Simulation summary

Task: estimate the r²SCAN result for CoCu4Al5 (1 0 0) (C2/m) (20.0 Å film).
Answer: electronic DOS in a window of about ±0.2 eV centered on the Fermi energy 0.374 states/eV per atom

Task: estimate the r²SCAN result for Mg3Y4Ru2 (P2/m).
Answer: electronic DOS in a window of about ±0.2 eV centered on the Fermi energy 0.713 states/eV per atom

Q: What does r²SCAN give for BaPdP (11-20) (P-6m2) (8.3 Å film)?
A: The electronic DOS in a window of about ±0.2 eV centered on the Fermi energy is 0.607 states/eV per atom.

Task: estimate the r²SCAN result for the (100) surface of Fe3Al (I4/mmm) (10.0 Å film).
Answer: electronic DOS in a window of about ±0.2 eV centered on the Fermi energy 0.655 states/eV per atom, spin polarization near E_F -36.77 % and maximum local spin moment 2.908 μB